DFT results

GaCu2PtSc4 (space group R-3m, no. 166)
functional: r²SCAN+rVV10
volume: 17.4 Å^3/atom

MgPbSeTe (space group P4mm, no. 99)
functional: DFT-PBEsol
remark: without LO-TO splitting
highest optical phonon frequency at Γ: 199 cm-1

La5As4Sb (space group I4/mmm), +1.5% biaxial strain in the (001) plane
functional: DFT-PBEsol
calculated E_g: 0.00 eV

TiZrPb2O6 (space group Pmm2, no. 25), biaxial ε_∥ = -1.5%, (001) plane
functional: DFT-PBEsol
remark: doubtful
longest center-to-vertex distance in the Zr coordination polyhedron: 2.426 angstrom

HfLa2MgO6 (space group R3, no. 146)
functional: SevenNet-l3i5 (machine-learned potential)
K_0: 108 GPa

FeTeCl7 (space group P1, no. 1), under 4 GPa
functional: r²SCAN0
magnetic moment: 0.56 Bohr magnetons per atom

Lu2S3 (space group R-3m), +1% biaxial strain in the (0001) plane
functional: MS1
conduction-band effective mass: 0.62 m_e

ZrNb4STe9 (space group Cm, no. 8)
functional: DFT-r2SCAN
near-Fermi-level density of states (DOS, window half-width ≈ 0.4 eV): 0.396 states/eV per atom

TiZrBa2O6 (space group P4/mmm, no. 123)
functional: DFT-PBEsol
remark: without LO-TO splitting
highest optical phonon frequency at Γ: 703 cm-1

Fe2MnSi (space group Fm-3m, no. 225), biaxially strained by +3% in the (001) plane, cell otherwise fixed
functional: DFT-HSE06
near-Fermi-level density of states (DOS, window half-width ≈ 0.2 eV): 0.473 states/eV per atom
degree of spin polarisation around E_F: -43.14 %
maximum local spin moment: 3.475 μ_B

C6H10Cl4N4Pt (space group P-1, no. 2), under 1.5 GPa
functional: HSE06+D3
calculated E_g: 3.87 eV

Zn2LaSi2N (space group Cmmm, no. 65), lattice fixed to that of LaMn2Si2N
functional: DFT-HSE06
calculated E_g: 0.00 eV

GaIr4Mn3 (space group Pmmm, no. 47)
functional: DFT-PBEsol
remark: doubtful
lowest Γ-point phonon frequency excluding acoustic modes (imaginary reported as negative): 89.55 cm-1

Zn5CdS5Se (space group P3m1, no. 156)
functional: Stillinger-Weber (force field)
G_VRH: 31.94 GPa
modulus of elasticity (Hill average): 84.70 GPa
C11: 124.6 GPa
C12: 57.67 GPa
C13: 57.66 GPa
C33: 134.9 GPa

NbMoTe4, sheet
functional: DFT-r2SCAN
average nearest-neighbor distance: 2.773 angstrom
vertical distance between the top and bottom atoms: 4.231 angstrom
cell length a: 3.369 angstrom
cell parameter along the b axis: 6.564 angstrom
mean distance between the niobium site and the 8 closest atoms: 2.863 angstrom

beta-AlAgO2
functional: TM
directionally averaged hole effective mass (harmonic mean): 2.367 m_e